Computed values

crystal; system; functional; remark; result
hydroxylated m-HfO2(-111) slab carrying 2.3 terminal OH and 2.3 bridging OH groups per square nanometre; reaction O-H* + GeF4 → O-GeF3* + HF (first ligand exchange), in-plane supercell area of 1.31 nm²; HSE06-D3(BJ)//r2SCAN+rVV10; "r2SCAN+rVV10 missed its lab check on barriers; other bonds change too"; "E_act (adsorbed reactants → TS) 1.02 eV; overall barrier for reaction and desorption, taken as the largest uphill energy difference from any earlier to any later state 1.02 eV"
LaF3 (0001) surface; ligand transfer F* + Zn(C2H5)2 → C2H5* + ZnF(C2H5), which hands C2H5 to a top La atom (originally bonded to 9 F), surface area of 1.33 nm² per cell; ωB97M-V//r2SCAN+rVV10; "r2SCAN+rVV10 missed its lab check on barriers; a lower path may exist; the barrier may be largely the molecule's release from another site"; "E(TS) − E(adsorbed state) 1.86 eV; transition-state energy vs. reactants at infinite separation 1.06 eV; transition-state energy relative to the adsorbed products 0.22 eV; effective barrier including desorption, defined as the largest rise from any state to a later state 2.58 eV"
hydroxylated hexagonal La2O3(0001) (10.0 OH nm⁻²); "reaction O-H* + O-La(C5H5)2* → (O)2La(C5H5)* + CpH (later ligand exchange; following O-H* + LaCp3 → O-La(C5H5)2* + CpH; the grafted La is bonded to one O and two OH of the surface), A = 1.20 nm² per surface cell"; RPBE//r2SCAN+rVV10; r2SCAN+rVV10 missed its lab check on barriers; "activation energy 0.93 eV; energy barrier of the reverse surface reaction, from adsorbed products 0.14 eV; energetic span of the reaction path, desorption included (largest rise from any state to a later one) 0.93 eV"
otherwise H-passivated Ge(001)-2×1 surface; "reaction SiH2Cl* + H* → SiH2* + HCl(g) (elimination from an adsorbed fragment; the group's Cl leaves with the other site's H) at the two atoms of one dimer (Ge-SiH2Cl and Ge-H), A = 2.56 nm² per surface cell"; RPBE//r2SCAN+rVV10; "not checked against measurements; a lower path may exist"; forward activation energy, maximum minimum-to-transition-state rise 2.46 eV
a-Al2O3 with 7.2 F/nm²; ligand transfer F* + CCl4 → Cl* + CFCl3, which hands Cl to a top Al atom (originally bonded to 2 O and 2 F), surface area of 1.11 nm² per cell; RPBE//r2SCAN+rVV10; "r2SCAN+rVV10 missed its lab check on barriers; a higher saddle may lie on the way; a lower path may exist; one patch of a glass that a learned potential made; the saddle may be that of another motion; the surface is metastable, as it has a lower form"; "E(TS) − E(adsorbed state) 1.10 eV; transition-state energy vs. reactants at infinite separation 1.28 eV; transition-state energy relative to the adsorbed products 0.96 eV; effective barrier including desorption, defined as the largest rise from any state to a later state 1.28 eV"
amorphous SiBCN containing 8 atomic percent hydrogen (modeled as Si28B24N54C8H10); reaction B-C + CH3OH → B-OCH3 + H-C of one molecule with one B-C bond, average of 3 typical bonds; r2SCAN+rVV10; "barely checked against measurements; the glass is a bond-switching model; this glass's gap and easiest reactions may be those of defects; probably about 0.2 eV too low, to judge by coupled cluster on molecules; many such bonds gave no path; at some sites it includes the molecule's move from another atom, where it may react more easily"; E_act with respect to the molecule's most favorable state next to the bond 2.70 eV
Si(110):H (1 H per top Si); "etch step (*Si)(*SiH)Si(OH)2 + H2O(g) → (*Si)Si(OH)3 + *SiH2 (H2O breaking the Si-Si chain bond; once the site has reacted with 1 H2O), simulation cell of 1.25 nm²"; rev-vdW-DF2//r2SCAN+rVV10; r2SCAN+rVV10 missed its lab check on barriers; "E_act (adsorbed reactants → TS) 1.63 eV; relative TS energy (separated reactants = 0) 1.17 eV; reverse activation energy 1.38 eV"
ZnF2 (110) surface; ligand transfer F* + AlCl3 → Cl* + AlFCl2, which hands Cl to a top Zn atom (originally bonded to 5 F), surface area of 1.65 nm² per cell; r2SCAN+rVV10; "this method missed its lab check on barriers; no saddle was found"; E(TS) − E(adsorbed state) 2.41 eV
a-SiO2 after densification; reaction Si-O + NH3 → Si-NH2 + H-O of one molecule with one Si-O bond, average of 3 typical bonds; r2SCAN on r2SCAN+rVV10 geometries; "barely checked against measurements; the glass is a bond-switching model; probably about 0.2 eV too low, to judge by coupled cluster on molecules; at some sites the attacked bond doesn't fully break; at some sites a higher saddle may lie on the way; at some sites it includes the molecule's move from another atom, where it may react more easily"; E_act with respect to the molecule's most favorable state next to the bond 2.15 eV
hydroxylated β-Ga2O3(010) slab with a terminal OH density of 5.8 nm⁻² and a bridging OH density of 5.8 nm⁻²; etch step *Ga + *OH + HF(g) + H2O(g) → *Ga-F + H2O(g) + H2O(g) (HF turning OH into H2O, with H2O as the proton's relay), simulation cell of 1.37 nm²; rev-vdW-DF2//r2SCAN+rVV10; "not checked against measurements; a barrierless path may exist; a higher saddle may lie on the way; the saddle covers only a later part of the step"; "barrier height above the first point on the reaction path 0.04 eV; relative TS energy (separated reactants = 0) -1.56 eV"
AlN(10-10), with one NH2 on each top Al and one H on each top N; "reaction N-AlH2(NEtMe2)* + NH3 → N-AlH(NH2)(NEtMe2)* + H2 (co-reactant's ligand exchange; following N-H* + AlH3(NEtMe2) → N-AlH2(NEtMe2)* + H2; the grafted Al is bonded to one N and two NH2 of the surface), 0.93 nm² cell"; rev-vdW-DF2//r2SCAN+rVV10; "r2SCAN+rVV10 missed its lab check on barriers; a ligand had already left the adsorbed group, unlike in the equation; the reference surface relaxed to a lower form; the starting fragment isn't quite the equation's"; "E_act (adsorbed reactants → TS) 0.59 eV; relative energy of the TS (separated reactants = 0) 0.27 eV; reverse energy barrier from the product state before desorption 0.99 eV; overall barrier for reaction and desorption, taken as the largest uphill energy difference from any earlier to any later state 0.59 eV"
otherwise clean InP(111)A-2×2; "reaction AsH3(g) + Cl* → AsH2* + HCl(g) (exchange with a surface group; the molecule's H atom bonds to the surface group's Cl atom, and the rest of the molecule stays on the surface) at a surface In atom, adjacent P-H group, surface supercell of 1.80 nm²"; r2SCAN+rVV10; "not checked against measurements; the barrier may be largely the molecule's release from another site; the saddle may be that of another motion"; "barrier height referenced to the adsorbed state 1.12 eV; saddle-point energy relative to the separated reactants 0.55 eV; energy barrier of the reverse surface reaction, from adsorbed products 0.10 eV; energetic span of the reaction path, desorption included (largest rise from any state to a later one) 1.52 eV"
clean Ge(001)-(2×1); "reaction SnH4(g) → SnH3* + H* (dissociative adsorption; SnH3 goes to the Sn atom and H to the Ge atom) at the two atoms of one dimer (bare Ge and bare Sn), A = 2.56 nm² per surface cell"; RPBE//r2SCAN+rVV10; "r2SCAN+rVV10 missed its lab check on barriers; one fragment hasn't reached its own site"; "barrier height referenced to the adsorbed state 0.18 eV; saddle-point energy relative to the separated reactants 0.21 eV; overall activation energy, largest rise from any state to a later one 0.21 eV"
WO3 (amorphous); reaction W-O + H2S → W-SH + H-O of one molecule with one W-O bond, one representative site, d(W–O) = 2.02 Å, ∠W–O–W = 170°, attacked W bound to 5 O, leaving O to 2 W; PBE0-D3(BJ) on r2SCAN+rVV10 geometries; "barely checked against measurements; a learned potential made the glass; other bonds change too; its cells are open ones, with large voids; probably about 0.2 eV too low, to judge by coupled cluster on molecules; the search is unsure in glasses with a metal; the attacked bond doesn't fully break"; E_act with respect to the molecule's most favorable state next to the bond 1.05 eV
H/Si0.5Ge0.5(100)-(2×1) at a coverage of one H on each dimer atom; "etch step (*Ge)GeH3 + *Ge-H → *Ge + *Ge + GeH4(g) (GeH4 leaving, with a neighbour's H; once the site has reacted with 2 H2), simulation cell of 1.22 nm²"; rev-vdW-DF2//r2SCAN+rVV10; "r2SCAN+rVV10 missed its lab check on barriers; one random arrangement of the alloy"; activation energy 1.51 eV
GeSe (amorphous); reaction Ge-Se + H2O → Ge-OH + H-Se of one molecule with one Ge-Se bond, average of 2 typical bonds; PBE0-D3(BJ) on r2SCAN+rVV10 geometries; "barely checked against measurements; a learned potential made the glass; probably about 0.2 eV too low, to judge by coupled cluster on molecules; many such bonds gave no path; at some sites it includes the molecule's move from another atom, where it may react more easily"; E_act with respect to the molecule's most favorable state next to the bond 1.39 eV